Computed values

We ran HSEsol on CuAu-I ordered InGaAs2 (P-4m2) and found that its calculated band gap is 0.61 eV. Experiment gives Ga0.5In0.5As (alloy) a band gap of 0.8 eV (polycrystal, 100 K, direct, n = 5e16 to 2.5e18 cm-3, photoconductivity). When hexagonal Co2Pt2VGe (P-6m2) is calculated with MACE-MPA-0 (machine-learned potential), the E_f is -0.16 eV atom⁻¹. When rutile niobium dioxide is calculated with DFT (LDA), the lattice parameter a is 4.888 angstrom, the c-axis lattice parameter is 2.874 angstrom, the theoretical density is 6.042 g/cc and the average distance from each atom to its closest neighbor is 2.000 angstrom. Measurements on it find a = 4.84, c = 2.99 Å (rutile type, powder) and a density of 5.9 g/cm³ (rutile type). When rhombohedral YScIn2N4 (R-3m) is calculated with DFT-PBEsol, the calculated band gap is 1.02 eV.